Computed values

Formula & Symmetry & Method & V/N [Å³ per atom] \\
\hline
Y3InSb4O16 & P2, No. 3 & DFT-HSE06 & 12.6 \\
TlMnSe2 & I-4m2 & DFT-r2SCAN & 26.3 \\